Simulation summary

| Compound | Space group | Case | Functional | Remark | Result |
|---|---|---|---|---|---|
| Fe11Si5 | Pm-3m | Ir replacing Si (Ir_Si) (site 3 of 3), substituted fraction x = 1/10 | PBEsol | - | N(E) within ~0.4 eV of E_F 0.900 states/eV per atom; spin polarisation of the electronic states near the Fermi level 29.96 %; cell spin magnetic moment 25.37 μB; highest spin moment of any atom 2.521 μB |
| Pd7ZnAs2Te2 | I4/mmm | Pb replacing As (Pb_As), substituted fraction x = 1/4 | r2SCAN | - | N(E) within ~0.4 eV of E_F 0.422 states/eV per atom |
| MnCr2GeSe6 | R3 | - | HSE06 | - | N(E) within ~0.4 eV of E_F 0.200 states/eV per atom; spin polarisation of the electronic states near the Fermi level 27.07 %; highest spin moment of any atom 4.397 μB |
| Cu2Cr3TaS8 | P2/m | Co replacing Cu (Co_Cu), substituted fraction x = 1/4 | N12 | not the ground state | N(E) within ~0.4 eV of E_F 0.352 states/eV per atom; spin polarisation of the electronic states near the Fermi level 11.43 %; cell spin magnetic moment 19.5 μB; highest spin moment of any atom 2.737 μB |